Task: estimate the r2SCAN result for the (0 0 1) surface of Fe2CoNi intermetallic in Cmcm, orthorhombic (film thickness 6.1 Å).
Answer: D(E) averaged from about 0.2 eV below to about 0.2 eV above EF 0.540 states/eV per atom, spin polarisation of the electronic states near the Fermi level -49.73 % and largest on-site spin moment 3.125 μ_B

Q: What does r2SCAN give for the (010) surface of ZrTaN2 in C2/m (6.1 Å film)?
A: The D(E) averaged from about 0.2 eV below to about 0.2 eV above EF is 0.438 states/eV per atom.

Task: estimate the PBE result for Si2SnGe in P4/mmm, tetragonal (remark: doubtful).
Answer: D(E) averaged from about 0.2 eV below to about 0.2 eV above EF 0.521 states/eV per atom and average vF 10.52 10⁵ m/s

Task: estimate the revPBE result for the rock-salt ZrN(0 0 1) surface (film thickness 6.9 Å).
Answer: D(E) averaged from about 0.2 eV below to about 0.2 eV above EF 0.314 states/eV per atom

Q: What does r2SCAN give for the C16 FeZr2(1 0 1) surface (film thickness 10.4 Å)?
A: The D(E) averaged from about 0.2 eV below to about 0.2 eV above EF is 1.065 states/eV per atom.

Task: estimate the PBE result for the (11-20) surface of TiCrC2 in R-3m (4.4 Å film) (remark: doubtful).
Answer: D(E) averaged from about 0.2 eV below to about 0.2 eV above EF 0.553 states/eV per atom

Q: What does PBEsol give for ScP (scandium phosphide) in P6_3/mmc, hexagonal?
A: The D(E) averaged from about 0.2 eV below to about 0.2 eV above EF is 0.155 states/eV per atom.

Q: What does PBEsol give for Ni3Sn intermetallic in P6_3/mmc, hexagonal (remark: doubtful)?
A: The D(E) averaged from about 0.2 eV below to about 0.2 eV above EF is 0.587 states/eV per atom.

Q: What does r2SCAN give for the (0 1 0) surface of WMo intermetallic in Cmmm, orthorhombic (film thickness 4.5 Å)?
A: The D(E) averaged from about 0.2 eV below to about 0.2 eV above EF is 0.936 states/eV per atom.

Task: estimate the PBE result for a (100)-oriented film of Ta6C5Si (t_film ≈ 10 Å, surface ∥ parent {110}_cubic, outermost Ta → Mo).
Answer: D(E) averaged from about 0.2 eV below to about 0.2 eV above EF 0.375 states/eV per atom

Q: What does PBE give for β-Co (remark: doubtful)?
A: The D(E) averaged from about 0.2 eV below to about 0.2 eV above EF is 2.262 states/eV per atom and the average vF is 3.023 10⁵ m/s.

Q: What does PBE give for a (001)-oriented film of CuNi3Sn2 intermetallic (~13 Å thick ({001} of the parent tetragonal lattice))?
A: The D(E) averaged from about 0.2 eV below to about 0.2 eV above EF is 0.748 states/eV per atom.